Computed values

## monoclinic hafnium(IV) oxide, defect pair of a W-for-Hf substitution and the H interstitial (W_Hf–H_i), charge 0, spin 1/2, about C1 symmetry, nucleus: W with 1 H at 1.64 Å and 7 O at 2.01 to 2.23 Å, part of the defect and with the most spin
HSE results
remark: transition-metal guests' couplings missed their lab check; much of the isotropic part may be the PAW potential's error; the PAW potential made test molecules' isotropic parts too large; the orbital term is left out, and may be large; the isotropic part lacks core polarization; in a test radical the isotropic part was over 25% off the all-electron value
A_iso(¹⁸³W): -214 MHz

## corundum (aluminum(III) oxide), defect pair of a C-for-Al substitution and a Ga-for-Al substitution (CAl–GaAl), in its lowest form at each charge
HSE results
remark: the supercell may bias an open shell's anisotropy; not checked against measurements
lowest principal value of the defect elastic dipole, q = +3, Fermi energy at the valence-band maximum (expansion positive): 2.1 eV
middle of the three eigenvalues of the elastic dipole P, charge state q = +3, Fermi level pinned at the VBM, P > 0 for expansion: 3.6 eV
elastic dipole tensor, max. principal value (q = +3, EF at VBM, > 0 for expansion): 35.1 eV

## amorphous Ga2O3 (a-Ga2O3), H on metal at an O vacancy holding one H (charge -1; with two electrons trapped on metals)
LAK on r2SCAN geometries results
remark: such values missed their lab check, which had only other elements; a learned potential made the glass; some sites aren't minima in HSE06; some sites include a lasting rearrangement of the glass
²H C_Q magnitude (mean of 27 sites): 0.079 MHz
magnitude of the ²H NQCC C_Q, lowest of 27 sites: 0.057 MHz
largest ²H NMR quadrupolar coupling magnitude C_Q in a set of 27 sites: 0.105 MHz
site-to-site variation in the absolute ²H quadrupole coupling constant C_Q (1σ, 27 sites): 0.012 MHz
site-averaged ²H quadrupolar coupling magnitude abs(C_Q) over 11 sites bonded to 1 Ga: 0.083 MHz
site-averaged ²H quadrupolar coupling magnitude abs(C_Q) over 16 sites bonded to 2 Ga: 0.077 MHz

## gas-phase oxidative addition of CH3OH to RhCl(PF3) to form RhH(CH3O)Cl(PF3)
PW6B95-D3(BJ)//ωB97X-D3(BJ) results
remark: the same calculation in ωB97M-V missed its lab check on activation energies
ΔH‡ (298 K, triplet path, vs. separated reactants): 119.0 kJ mol⁻¹

## Si(100)-(2×1) with F-saturated dimers (1 F on each dimer Si), one impact of a neutral 25 eV F atom, incident along the normal, aimed at a point 0.1 Å from the highest Si atom, on a line that passes 0.59 Å from F 1.5 Å above the top and 0.10 Å from Si at the top, slab at 0 K
r2SCAN molecular dynamics results
remark: one trajectory, not a mean
kinetic energy of the remaining atoms at the end of the simulation (468 fs): 8.00 eV
final ΔE_pot (t = 468 fs): 6.17 eV
energy dissipated by the damping representing the surrounding solid by the end of the 468 fs run: 11.03 eV

## Ir_Al in RhAl(110) (Al/Rh-terminated, site depth 2.2 Å)
r2SCAN+rVV10 on rescaled rev-vdW-DF2 geometries results
remark: the same calculation in rev-vdW-DF2 missed its lab check on pure metals
substitutional formation energy E_form (Ir supplied by solid iridium, Al removed to solid aluminum): 3.73 eV
segregation energy ΔE_seg referenced to a like site 4.3 Å beneath the surface (negative values favour this site): -0.24 eV

## hexagonal tungsten monocarbide (P-6m2), Sb solute, rich limits set by the pure elements or spontaneous vacancies, ignoring other compounds
r²SCAN results
remark: not checked against measurements
activation energy for interstitial diffusion at equilibrium under W-rich conditions, referenced to the most stable site: 11.10 eV
activation energy for interstitial diffusion at equilibrium under C-rich conditions, referenced to the most stable site: 11.56 eV

## amorphous Ga-Zn-O with Ga:Zn = 1:1, O atom (bonded to 2 Ga and 1 Zn; 3.16 Å from the defect) at an O vacancy holding one H (charge +1; as H on metal; the missing O was bonded to 2 Ga and 1 Zn; nearest metals Ga at 1.8 Å, Zn at 2.0 Å, Ga at 3.1 Å, Ga at 3.5 Å and Zn at 3.6 Å)
HSE06 on r2SCAN geometries results
remark: such values missed their lab check; a learned potential made the glass; the sign means little, as η is near 1
¹⁷O quadrupole coupling constant (C_Q): -5.04 MHz

## monoclinic zirconium(IV) oxide (P21/c), Pd-for-Zr substitution (PdZr), net spin 1 μB at charge -3 and 0 μB at charge -4
DD-r2SCAN results
remark: it has rearranged away from the named sites
transition level (-4/-3) above Ev: 5.11 eV
transition level (-4/-3) below Ec: 0.90 eV

## amorphous In-Ga-O with In:Ga = 1:5, Ga atom (bonded to 4 O; to 5 O without the defect; 2.20 Å from the defect) at an O vacancy holding one H (charge -1; as H on metal; the missing O was bonded to 3 Ga; nearest metals Ga at 2.0 Å, Ga at 2.2 Å, Ga at 2.2 Å, Ga at 3.4 Å and In at 3.5 Å)
r²SCAN results
remark: such values missed their lab check; a learned potential made the glass; it may ionize in a larger cell; metals trap two of the electrons, and in HSE06 such forms are almost never as stable as charge +1; the sign means little, as η is near 1
gallium-71 quadrupolar coupling C_Q: 21.6 MHz
quadrupolar asymmetry: 0.92

## wurtzite AlN with Ga on 16.7% of the cation sites and Lu on 16.7% of the cation sites, stress-free, one quasi-random Al32Ga8Lu8N48 cell, lowest unconstrained path found for polarization reversal in 48 formula units
HSE06 on r2SCAN+rVV10 geometries results
remark: not checked against measurements
ferroelectric switching energy barrier: 67.5 meV per formula unit

## Se-doped InAlP2 (P4̅m2), 6.25% Se_P, 1.4×10²¹ cm⁻³, ordered alloy, periodic array of neutral dopants, at the undoped r2SCAN lattice, no spin-orbit coupling
LAK on r2SCAN geometries results
remark: not checked against measurements
shift of the valence band maximum on doping, referenced to the host atomic cores: -0.103 eV
unfolded spectral weight of the valence band maximum: 97 %
proportion of the VBM wavefunction residing on Se: 2.7 %
host-core-aligned shift of the conduction band minimum (CBM) with doping: -0.079 eV
retained spectral weight at the conduction band minimum (CBM): 92 %
Se contribution to the conduction band minimum: 3.5 %

## diffusion of the pair of substitutional Mo and a vacancy on Al sites in bulk Al3Sc
GGA-PBEsol results
remark: the same calculation in r2SCAN missed its lab check
activation barrier for migration: 1.96 eV

## bare tetragonal SrTiO3(001), SrO-ended, ordered monolayer of the alcohol C4H10O (R-OH → RO* + H*, R = butyl, H* on a surface anion), 4.95 molecules per nm², 3 per cell
rev-vdW-DF2 results
remark: this kind of calculation missed its lab check; such changes were mostly too negative
surface-dipole contribution to the work function change on coating (vacuum-level step, no band bending): 1.83 eV

## cubic yttrium sesquioxide, defect pair of the H interstitial and the H interstitial (H_i–H_i), charge +1, spin 1/2, about C1 symmetry, nucleus: O with 4 Y at 2.24 to 2.32 Å and 1 H at 2.54 Å, 2.54 Å from the atom with the most spin
DD-PBE0 on HSE06 geometries results
remark: this charge is never the stable one
¹⁷O A_iso: -13.0 MHz
anisotropic ¹⁷O hyperfine coupling constant b (A∥ = a + 2b): -9.00 MHz
¹⁷O NQCC: -1.22 MHz
site spin magnetisation (Voronoi-cell integration): 0.051 electrons

## cubic zirconium(IV) carbide (Fm-3m), interstitial B (B_i) diffusion
RPBE on rescaled r2SCAN geometries results
remark: not checked against measurements
migration barrier for 3D diffusion without ZPE correction: 0.46 eV
activation energy for three-dimensional migration including r2SCAN zero-point energy: 0.46 eV